Calculated properties

With DFT (r2SCAN), we obtain for YCuSnSe2S (space group Cmcm, #63) a main component Vzz of the EFG tensor at Y of -2.18 ×10²¹ V/m², an EFG asymmetry (Y) of 0.27, a main component Vzz of the EFG tensor at Cu of 0.53 ×10²¹ V/m², an EFG asymmetry (Cu) of 0.14, an absolute value of eQV_zz/h at the copper nucleus of 2.84 MHz and a highest Cu NQR frequency of 1.42 MHz.